Simulation summary

Within scalar-relativistic Hartree-Fock, an isolated system of one neutral lanthanum atom and one neutral hafnium atom (lowest electronic state found, relative to the separate atoms) (remark: not checked against measurements; lacks spin-orbit coupling, which matters here) is found to have an interaction energy (1.8 Å apart) of 12.43 eV, an interaction energy (2 Å apart) of 5.115 eV, an interaction energy (2.2 Å apart) of 1.970 eV and an interaction energy (2.4 Å apart) of 0.733 eV. an isolated system of one neutral beryllium atom and one neutral nitrogen atom (lowest electronic state found, relative to the separate atoms) was studied in scalar-relativistic MP2 (remark: not checked against measurements), where its interaction energy (0.6 Å apart) equals 54.61 eV, its interaction energy (0.7 Å apart) equals 35.50 eV, its interaction energy (0.8 Å apart) equals 21.30 eV, its interaction energy (0.9 Å apart) equals 11.28 eV, its interaction energy (1 Å apart) equals 5.248 eV and its interaction energy (1.1 Å apart) equals 1.845 eV.